First-principles data

formula & space group & case & theory & result \\
\hline
Mg₇Ni₃O₁₀ & Fdd2, #43 & - & r2SCAN & mass per unit volume 4.48 g/cm3; energy above the lowest-energy combination of other phases 81 meV per atom; E_coh per atom 5.08 eV per atom \\
MgAlO(BO3) & Pnma & - & HSE06 & calculated E_gap 6.49 eV \\
CaTa₂O₄ & Pmm2, #25 & - & r2SCAN & mass per unit volume 8.90 g/cm3; energy above the lowest-energy combination of other phases 100 meV per atom; E_coh per atom 7.00 eV per atom \\
Ca₃MoO₆ & R-3, #148 & - & r2SCAN+rVV10 & mass per unit volume 3.80 g/cm3; energy above the lowest-energy combination of other phases 2 meV per atom; E_coh per atom 5.95 eV per atom \\
Fe₅SiB₂ & I4/mcm, #140 & - & r2SCAN & atomic volume 9.9 Å³ per atom \\
RbMoReO₇ & Cmc2₁, #36 & (010) facet & r2SCAN+U+rVV10 & IP 5.47 eV \\
PdB & Cmcm, #63 & (130) facet & r2SCAN & surface energy 1.06 J/m² \\
K₂Ta₃S₆ & P6₃/mcm, #193 & (0001) facet & r2SCAN & WF 1.63 eV \\